Calculations on LaHg3Al (I4mm) (+1% biaxial strain in the (001) plane) with LDA yield a DOS within ~0.2 eV of E_F of 0.398 states/eV per atom, a strain-induced change in total energy of 1.256 meV per atom and a half-trace of the in-plane stress tensor (compression negative) of 0.906 GPa.
With GLLB-SC, we obtain for cubic Sr₃BiBr₃ (#221) a calculated lowest direct bandgap of 3.284 eV.
With HSE06, we obtain for RhTeS2 (C2/m) a ΔH_f of -0.4 eV per atom.
Calculations on triclinic TlHSe (#2) with RS-DDH yield a calculated lowest direct bandgap of 1.438 eV.
Calculations on monoclinic SrCa₅O₆ (#12) with EV93 yield a hole effective mass (harmonic mean over directions) of 0.926 m_e.
Calculations on rhombohedral W₄C₃ (#160) with BEEF-vdW yield a DOS within ~0.2 eV of E_F of 0.475 states/eV per atom.
With SCAN, we obtain for tetragonal PtCu₂Ga (#123) a volume of 13 A^3/atom.
With SevenNet-0 (machine-learned potential), we obtain for TaNbW2 (P2/m) a lowest Γ-point phonon frequency excluding acoustic modes (imaginary reported as negative) of 57.73 cm^-1.
With PET-OMat-S (machine-learned potential), we obtain for rhombohedral AlB₄N₄P (#160) a volume of 8 A^3/atom.
Calculations on rhombohedral In₂Al₅As₅P₂ (#160) with PBEsol yield a shear sound speed (polycrystalline) of 3.009 km s⁻¹ and an elastic-constant Debye temperature T_D of 348.3 K.
With MS-PBEl, we obtain for rhombohedral Cu₂SnSb (#166) a ΔH_f of 0.1 eV per atom.
With r2SCANh, we obtain for trigonal RbCdAsF₆ (#149) a calculated lowest direct bandgap of 5.470 eV.
With HSE06, we obtain for LuNbS4 (P2/c) a ⟨d⟩ from the Lu site to its 8 NNs of 2.810 Å.
With HSE06, we obtain for Rb2PtF6 (Fm-3m) a ρ of 4.772 g/cm3, an average nearest-neighbor distance of 2.198 Å, a unit-cell parameter a of 8.742 Å and a mean first-shell distance ⟨R⟩ for the F site of 1.941 Å.
Calculations on triclinic NbTe₂Br₂ (#2) (+4.5% biaxial strain in the (001) plane) with r2SCAN+D3(BJ) (remark: without LO-TO splitting) yield a highest phonon wavenumber at q = 0 (without LO–TO splitting) of 260 cm^-1.
Calculations on orthorhombic HfV₂TaC₄ (#25) (on the lattice of TiV2TaC4) with HSE06 yield a DOS within ~0.2 eV of E_F of 0.263 states/eV per atom.
Calculations on Zr2SSeTe2 (R3m) with HISS yield a calculated energy band gap of 1.0 eV.
With r²SCAN, we obtain for rhombohedral Ti₂Ge₅C₇ (#160) a hole effective mass (harmonic mean over directions) of 0.513 m_e.
Calculations on rhombohedral ScAlN₂ (#166) with PBEsol yield a calculated energy band gap of 0.7 eV.
Calculations on orthorhombic CoMn₃B₂ (#42) with HSE06 (remark: doubtful) yield a lowest Γ-point phonon frequency excluding acoustic modes (imaginary reported as negative) of -336.8 cm^-1.
With PBEsol, we obtain for rhombohedral BaMoF₆ (#148) a net magnetization of 0.2 μB/atom.
With r²SCAN, we obtain for Al4N3P (P-43m) (at 12 GPa) a lowest Γ-point phonon frequency excluding acoustic modes (imaginary reported as negative) of 253.9 cm^-1, a directionally averaged lattice thermal conductivity κ_L at 300 K of 101.3 W/(m·K) and a Tr(κ_L)/3 at 300 K with zero isotopic mass variance of 101.3 W/(m·K).
Calculations on hexagonal titanium nickel stannide (TiNiSn) (#194) with HSE06 yield a DOS within ~0.2 eV of E_F of 0.648 states/eV per atom.
Calculations on rhombohedral Fr₄ZnSb₂ (#166) with PBEsol yield a ΔH_f of -0.4 eV per atom.